[r2SCAN+rVV10] LaPtBi (#186): abs. cross section per particle volume (small sphere in water, 400–700 nm) = 14 μm²/μm³, abs. cross section per particle volume (small sphere in water, 700–1350 nm) = 2.9 μm²/μm³
[r2SCAN+rVV10] Ba2AuTe2F2 (#115) (remark: metallic, and in good metals electrons carry most of the heat): K/G = 2.39, speed of longitudinal sound waves = 3.35 km s⁻¹, sound velocity vT (shear mode) = 1.73 km s⁻¹, Debye velocity = 1.94 km s⁻¹, characteristic Debye temperature Θ = 195 K, theoretical minimum κL = 0.43 W m⁻¹ K⁻¹
[DFT (r2SCAN)] La2Pt9Al16 (#71): V/N = 16.9 A^3/atom
[DFT (r2SCAN)] Eu3V2O8 (#5): hydrostatic pressure coefficient of the energy gap = -1.3 meV/GPa, calculated band-gap deformation potential dE_g/d ln V = 0.13 eV, calculated dE_g^dir/d ln V = 0.07 eV, logarithmic derivative of the magnetic moment with respect to volume = 0.00, bulk modulus −V(∂P/∂V) = 96.5 GPa